DFT results

Task: estimate the DFT-PBEsol result for the band of the bend of OH bonded to Ga (the lower in wavenumber of 2 such; one mode per cell) at the reacting site before the step O-H* + O-ZnEt* → (O)2Zn* + C2H6 (earlier: ZnEt2 binds at O-H and loses Et as C2H6) on amorphous InGaZnO4 slab bearing 6.9 OH per square nanometer of surface (supercell cross-section 1.2 nm²) (remark: such values missed their lab check in r2SCAN+rVV10; one small patch, and a learned potential made the glass).
Answer: harmonic wavenumber 817 cm-1

Q: What does r2SCAN+rVV10 give for the band of the Si-Cl stretch of Cl bonded to Si (one mode per cell) at the reacting site before the step Cl* + H* → HCl(g) (with both atoms from the first of two neighbouring top atoms that aren't dimerised (SiH-Cl and GeH-H); each site atom also has an outer H) on Si(001)-(2×1) slab with the remaining surface sites passivated by hydrogen (supercell cross-section 2.4 nm²)?
A: The harmonic wavenumber is 532 cm-1 and the harmonic wavenumber with D in place of H is 525 cm-1.

Task: estimate the DFT-PBEsol result for the band of the Hf-O stretch of OH bonded to Hf (mixed with the bend of OH bonded to Hf; the 2nd highest in wavenumber of 3 such; one mode per cell) at the reacting site before the step Hf-O-H* + ZnEt2 → Hf-O-ZnEt* + C2H6 (earlier: HfCl4 binds at O-H and loses Cl as HCl, then H2O replaces the grafted group's Cl with OH, releasing HCl (three times)) on α-cristobalite SiO2(101) with a single-silanol density of 4.9 nm⁻² (supercell cross-section 1.6 nm²) (remark: such values missed their lab check in r2SCAN+rVV10; less sure, as it couples to atoms that were held).
Answer: harmonic wavenumber 617 cm-1

Task: estimate the r2SCAN+rVV10 result for the band of the bend of CH bonded to two C (the 5th highest in wavenumber of 9 such; 2 modes per cell) at the reacting site after the step N-H* + SiPh(OMe)3 → N-SiPh(OMe)2* + MeOH on (0001)-oriented β-Si3N4 with 6.0 NH2 and 6.0 NH surface species per nm² (supercell cross-section 1.5 nm²) (remark: such values missed their lab check in r2SCAN+rVV10; the product may have lower forms).
Answer: harmonic wavenumber (intensity-weighted mean) 998 cm-1 and harmonic wavenumber with D in place of H 823 cm-1

Task: estimate the DFT-r2SCAN result for the V_N–Be_Ga pair in GaN (charge +2, Cs symmetry, local vibrational mode: the 3rd highest of 5, in a phonon gap) (remark: its lab check passed, but had no case like this).
Answer: harmonic wavenumber 472 cm-1

Task: estimate the DFT-PBEsol result for the band of the antisymmetric C-H stretch of CH3 bonded to three Ru (2 modes per cell) at the reacting site after the step SiMe3* → SiMe2* + Me* (earlier: SiMe3(NMe2) dissociates at its bond to NMe2) on uncovered (0001) face of ruthenium (supercell cross-section 1.0 nm²) (remark: such values missed their lab check in r2SCAN+rVV10; the product may have lower forms).
Answer: harmonic wavenumber (intensity-weighted mean) 2722 cm-1

Task: estimate the r2SCAN+rVV10 result for the band of the antisymmetric deformation of CH3 bonded to O (2 modes per cell) at the reacting site before the step OMe* → O* + CH3* (earlier: OMe is adsorbed alone) on uncovered (111) face of rhodium (supercell cross-section 1.0 nm²) (remark: such values missed their lab check in r2SCAN+rVV10).
Answer: harmonic wavenumber (intensity-weighted mean) 1463 cm-1 and harmonic wavenumber with D in place of H 1057 cm-1

Task: estimate the DFT-r2SCAN result for C on Al's site next to Ga on Al's site in α-Al2O3 in R-3c (charge +3, C1 symmetry, local vibrational mode: the highest of 3) (remark: its lab check passed, but had no case like this).
Answer: harmonic wavenumber 1412 cm-1, harmonic wavenumber (¹³C in place of ¹²C at the defect's C) 1371 cm-1 and harmonic wavenumber (¹⁸O in place of ¹⁶O at an O 1.29 Å from the defect's C) 1401 cm-1

Q: What does RPBE at r2SCAN's lattice give for the point defect P_i in InP (charge +1, Cs symmetry, local vibrational mode: the 3rd highest of 7 found about its light atoms, mostly of atoms other than the defect's P)?
A: The harmonic wavenumber (64-site cell, one k-point) is 367 cm-1.

Q: What does r2SCAN+rVV10 give for the band of the bend of OH bonded to two Ga (mixed with the Ga-O stretch of OH bonded to Ga; the 6th highest in wavenumber of 6 such; 2 modes per cell) on hydroxylated β-Ga2O3(010), with 5.8 terminal OH and 5.8 bridging OH per nm² (1.4 nm² cell) (remark: such values missed their lab check in r2SCAN+rVV10; noisy force constants)?
A: The harmonic wavenumber (intensity-weighted mean) is 635 cm-1.

Task: estimate the DFT-PBEsol result for the band of the antisymmetric C-H stretch of CH3 bonded to C (3 modes per cell) at the reacting site after the step O-H* + AlEt3 → O-AlEt2* + C2H6 on HfO2(-111) (monoclinic, hydroxylated, terminal OH 2.3/nm², bridging OH 2.3/nm²) (supercell cross-section 1.3 nm²) (remark: such values missed their lab check in r2SCAN+rVV10; the product may have lower forms).
Answer: harmonic wavenumber (intensity-weighted mean) 2984 cm-1

Q: What does DFT-r2SCAN give for the Na_Zn–In_Zn pair in ZnO (charge 0, Cs symmetry, local vibrational mode: the only one, in a phonon gap) (remark: its lab check passed, but had no case like this)?
A: The harmonic wavenumber is 281 cm-1.

Q: What does DFT-r2SCAN give for the V_Se–O_Se pair in 2H-WSe2 (2H polytype, at the measured lattice, charge -1, Cs but nearly C3v symmetry, local vibrational mode: the 3rd highest of 3)?
A: The harmonic wavenumber is 478 cm-1 and the harmonic wavenumber (¹⁸O in place of ¹⁶O at the defect's O) is 452 cm-1.

Q: What does DFT-r2SCAN give for the C_i–Sn_C pair in diamond (C) (charge -1, Cs symmetry, local vibrational mode: the 3rd highest of 5 found about its light atoms, mostly of atoms other than the defect's C) (remark: the defect has a further local mode, which wasn't calculated)?
A: The harmonic wavenumber is 1511 cm-1.

Q: What does HSE06 at r2SCAN's lattice give for As on Ga's site next to interstitial H in zinc-blende GaAs in F-43m (charge +1, C3v symmetry, local vibrational mode: the highest of 2, mainly a stretch of As-H)?
A: The harmonic wavenumber (64-site cell, one k-point) is 2079 cm-1.

Q: What does DFT-PBEsol give for the band of the rock of CH3 bonded to N (mixed with the rock of CH3 bonded to C; the lower in wavenumber of 2 such; 2 modes per cell) at the reacting site after the step Ge-H* + Hf(NEtMe)4 → Ge-NEtMe* + HfH(NEtMe)3 on (2×1)-reconstructed Ge(100) surface with each dimer atom capped by a single H (supercell cross-section 1.3 nm²) (remark: the product may have lower forms)?
A: The harmonic wavenumber (intensity-weighted mean) is 1081 cm-1.

Task: estimate the DFT-PBEsol result for the band of the antisymmetric deformation of CH3 bonded to Al and Mo (mixed with the antisymmetric deformation of CH3 bonded to Al; the higher in wavenumber of 2 such; one mode per cell) at the reacting site after the step AlMe3 → AlMe2* + Me* on uncovered (110) face of molybdenum (supercell cross-section 1.1 nm²) (remark: such values missed their lab check in r2SCAN+rVV10; the product may have lower forms).
Answer: harmonic wavenumber 1357 cm-1

Q: What does PBEsol at r2SCAN's lattice give for Y on La's site next to interstitial H in hexagonal La2O3 in P-3m1 (charge -1, Cs symmetry, local vibrational mode: the 2nd highest of 4)?
A: The harmonic wavenumber (70-site cell, one k-point) is 936 cm-1.

Task: estimate the PBEsol at r2SCAN's lattice result for N on O's site next to interstitial H in α-SnO in P4/nmm (charge 0, C1 but nearly Cs symmetry, local vibrational mode: the 3rd highest of 4, a bend or wag of H across its bond to N).
Answer: harmonic wavenumber 617 cm-1